Simulation summary

At the rVV10 level, a sheet of NiSe [R-3m] (4 layers) shows a density of states within about 0.2 eV of the Fermi level of 0.841 states/eV per atom.
At the DFT-PBEsol level, a neutral W vacancy in WMo3 [Pm-3n] (32-atom cell) shows a density of states within about 0.4 eV of the Fermi level of 0.680 states/eV per atom.
At the r²SCAN+D3(BJ) level, Sn₃ZrS₈ [Cm] shows a formation energy of -0.87 eV per atom.
At the SevenNet-l3i5 (machine-learned potential) level, the (0 1 0) surface of BiCuSrS₃ [P2₁/m] (3.9 Å slab) shows a surface energy of 0.37 J/m².
According to hybrid DFT (HSE06), Va_Zn× in Zn₃RhCa₂ [R3̄m] (24-atom supercell) has a density of states within about 0.4 eV of the Fermi level of 0.424 states/eV per atom.
At the hybrid DFT (HSE06) level, the (110) surface of Ti4CoAg [P4/mmm] (8.3 Å film) shows a net magnetic moment of 0.51 μB per atom.
According to DFT-PBEsol, Na_Mo (site 1 of 2) in MoN [P6₃/mmc] (with 25% sodium) has a density of states within about 0.4 eV of the Fermi level of 0.199 states/eV per atom.
According to DFT (r2SCAN), Cs3TlCd2Ti2O8 [P-4] has a median energy of the optical transitions of 7.679 eV.
At the mBEEF level, Fe5Si2Ge [I4/mmm] shows a net magnetic moment of 0.50 μB per atom.
According to DFT (r2SCAN), a neutral Ni-on-Cu antisite (next to 12 Cu, 1 La and 1 Ni) in LaNiCu11 [P-1] (26-atom cell) has a density of states within about 0.4 eV of the Fermi level of 0.397 states/eV per atom.
According to PBEsol+DMFT, FeMn₃Si₄ [R3] has a largest lasting moment of a d shell in the paramagnet of 0.549 μB and a largest instantaneous moment of a d shell of 1.908 μB.
According to DFT (r2SCAN), Sb_P in WPO₅ [C2/c] (1 out of 4) (remark: doubtful: the average over energy may be far from the value at the Fermi level itself, and can even change the other way) has a density of states within about 0.4 eV of the Fermi level of 0.270 states/eV per atom.
According to LDA+U, the (1 1 0) surface of CrNaCs₂F₆ [Fm3̄m] (12.2 Å slab) has a largest spin moment on one atom of 2.822 μB.
At the GW (G0W0 from r²SCAN) level, Va_Y× (site 3 of 3) in Y₂Se₃ [C2/m] (30-atom supercell) shows a theoretical widest gap near the Fermi level of 1.244 eV and a theoretical gap between filled and empty levels of 1.109 eV.
At the MACE-MPA-0 (machine-learned potential) level, a neutral Sn vacancy in Pt4GaSn [P4/mmm] (24-atom cell, from the pure elements) shows a formation energy of 3.52 eV.
According to PET-OMAD-S+D3(BJ) (machine-learned potential), Va_Hf× (site 4 of 4) in Hf₄S₅Te₃ [Pm] (pure-element reservoirs, 24-atom supercell) has a formation energy of 5.01 eV.
At the DFT-PBEsol level, the (11-20) surface of Fe3Co3Ni [R3m] (3.7 Å film) shows a density of states within about 0.2 eV of the Fermi level of 1.113 states/eV per atom, a spin polarisation near the Fermi level of -72.15 % and a largest spin moment on one atom of 2.952 μB.
According to r²SCAN+rVV10, a neutral Sc vacancy in LaScNi2Sn2 [C2/m] (24-atom cell, from the pure elements) has a formation energy of 3.27 eV.
According to r²SCAN50, Va_O× (4-fold site) in ReSc₆O₁₂ [R3̄] (38-atom supercell) has a theoretical widest gap near the Fermi level of 5.284 eV, a theoretical gap between filled and empty levels of 5.284 eV, a net spin moment of the cell of 4 μB and a largest spin moment on one atom of 1.171 μB.
According to DFT-PBEsol, Au₆Ca₂Sb [P3̄m1] (remark: without LO-TO splitting) has a highest zone-center phonon frequency of 181 cm⁻¹.
According to DFT (r2SCAN), Zr2MoGe2 [P4/mbm] has a density of states within about 0.4 eV of the Fermi level of 0.347 states/eV per atom.
At the HISS level, the (001) surface of Sr2OPo [P4/nmm] (9.5 Å film) shows a theoretical smallest direct gap of 3.146 eV.
According to PET-MAD-S 1.6 (machine-learned potential), the (0 1 0) surface of Ti₆O [Cmmm] (8.1 Å slab) has a surface energy of 2.80 J/m².
At the PET-MAD-S 1.6 (machine-learned potential) level, the (10-10) surface of Y3CuAl5 [P-62m] (6.0 Å film) shows a surface energy of 1.47 J/m².